LDA gives Ca2MgSe3 (P-3m1, no. 164) a hole eff. mass (directional harmonic avg.) of 0.377 mₑ.
HISS gives Bi3Cs3SSe3Te2 (Cm, no. 8) (remark: doubtful) a hole eff. mass (directional harmonic avg.) of 1.082 mₑ.
r2SCAN predicts that aluminum niobate (AlNbO4) (Cmmm, no. 65) has a hole eff. mass (directional harmonic avg.) of 1.645 mₑ.
PBEsol predicts that MgSSe5Zn5 (Pm, no. 6) has a hole eff. mass (directional harmonic avg.) of 0.274 mₑ, a Hill-averaged shear modulus G_H of 26.17 GPa, a Hill-averaged Young's modulus of 69.03 GPa, an isotropic Poisson ratio (VRH) of 0.319 and a longitudinal sound velocity v_l (polycrystalline) of 4.523 km s⁻¹.